an O vacancy with added N near the interface of amorphous Al2O3 on amorphous In3GaZn2O8, 6.7 Å into the amorphous In3GaZn2O8 from interface 2 / r2SCAN (remark: one site in one model; a metastable level in HSE06; the glass itself may hold the carrier; the defect moves or rebonds away from this site; includes a wider rearrangement of the stack; an unsure charge correction; the same calculation in HSE06 missed its lab check) / defect level (+4/+3) above EV of a-In3GaZn2O8: 0.94 eV
Zn_Hf point defect close to the interface of amorphous HfO2 on amorphous In3GaZn2O8, 5.8 Å into the amorphous HfO2 from interface 2, at a site bonded to 6 O / HISS (remark: one site in one model; a metastable level in HSE06; involves a charge at which the stack's own anions bond to each other; the same calculation in HSE06 missed its lab check) / defect level (0/-1) above EV of a-In3GaZn2O8: 1.84 eV